DFT results

Within PBEsol, Al-substituted rutile TiO2 (8-f.u. supercell, 2 Al_Ti, 1 oxygen vacancy) (lowest-energy config. found, (101) film, ε_biaxial = 0%, SG Cm) (remark: not checked against measurements) is found to have an ω_min of the optical phonons at Γ (23-atom cell, nonanalytic term excluded) of 93 cm^-1 and a highest optical phonon frequency at q = 0 (23-atom cell, no non-analytical correction) of 851 cm^-1.

An Al-on-Si substitution complexed with a vacancy on the N sublattice in beta-Si3N4 (charge -1, spin 1/2, on the N site with 3 Si at a mean 1.73 Å, about Cs symmetry, nucleus: N with 3 Si at 1.72 to 1.76 Å, 1.76 Å from the atom with the most spin, mean of 2 alike) was studied in HSE06, where its nitrogen-14 hyperfine interaction tensor eigenvalue closest to zero equals 14.0 MHz, its ¹⁴N HFC principal value A_ii (second largest in magnitude) equals 14.2 MHz, its A(¹⁴N) principal value (largest in magnitude) equals 20.4 MHz and its core-polarization contribution to the ¹⁴N isotropic hyperfine coupling constant equals -1.70 MHz.

One H2 molecule in glassy Ta2O5 (closest guest–host pair H···O at 2.11 Å, in one cell's bottleneck, bounded by a ring of 6 Ta plus 6 O and centred 1.74 Å from the nearest atom of the glass without the guest) was studied in transition-state theory on r2SCAN+rVV10 (remark: not checked against measurements; a learned potential made the glass; bonds of the glass change; uncertain by an order of magnitude or more; a real film may be far more permeable), where its log₁₀ gas permeability in mol·m/(m²·s·Pa), that cell, dilute limit, 25 °C equals -38.6, its log₁₀ gas permeability in mol·m/(m²·s·Pa), that cell, dilute limit, 200 °C equals -29.2 and its log₁₀ gas permeability in mol·m/(m²·s·Pa), that cell, dilute limit, 400 °C equals -24.4.

Within a mean-field microkinetic model on r2SCAN+rVV10//rev-vdW-DF2 (worse than guessing on published processes), thermal ALD of Mo on Mo(110) from MoO2F2, then Si2H6 (doses: 10 Pa for 2 s then 100 Pa for 10 s, with 5 s purges) (remark: this model missed its lab check; some by-products' volatility is assumed; saturation is unsure, as dense layers rebuild the surface; no growth of Mo, with solid SiO2 favoured; that may be false, as this functional puts deposition too far uphill) is found to have a net growth per cycle of molybdenum at a deposition temperature of 100 °C of 0.00 atoms/nm², a net growth per cycle of molybdenum at a deposition temperature of 200 °C of 0.00 atoms/nm², a net growth per cycle of molybdenum at a deposition temperature of 300 °C of 0.00 atoms/nm² and a net growth per cycle of molybdenum at a deposition temperature of 400 °C of 0.00 atoms/nm².

an isolated Ca⁰–Os⁰ atom pair (b = 0 trajectory on the lowest electronic state found, as a function of relative translational energy) was studied in scalar-relativistic ωB97M-V (remark: not checked against measurements), where its closest-approach distance at 300 eV equals 0.844 angstrom, its closest-approach distance at 1000 eV equals 0.619 angstrom and its closest-approach distance at 3000 eV equals 0.4396 angstrom.

A C atom (in C4H12NSi; bonded to 2 H, N and C; one of 2 alike) of the adsorbed product of the step O-H* + SiH2(NEt2)2 → O-SiH2(NEt2)* + HNEt2 on hydroxylated α-Al2O3(0001) (15.3 bridging OH/nm²) (coverage 0.73 × 10¹⁴ cm⁻²) was studied in HSE06 ΔSCF on r2SCAN+rVV10 geometries (remark: its lab check passed, but had no case like this; the product may have lower forms), where its BE(C 1s) relative to E_vac of the surface prior to adsorption (single-line experimental calibration) equals 290.17 eV.

Within B2GP-PLYP-D3(BJ)//ωB97X-D3(BJ), the gas-phase dissociative ionization e⁻ + Si(allyl)F3 → SiF3⁺ + allyl + 2 e⁻ (remark: not checked against measurements) is found to have a 0 K thermochemical threshold energy of 12.67 eV.

Within PBE0-D3(BJ)/SMD//B3LYP-D4 with 12 explicit outer waters, the aqueous equilibrium [PbF3]⁻ + F⁻ + H2O ⇌ [PbF4(H2O)]²⁻ (remark: the same calculation in ωB97M-V/SMD missed its lab check; the method's mean absolute error on like measurements is 2.2 log units) is found to have a decadic logarithm of the complexation constant at 25 °C of -3.1.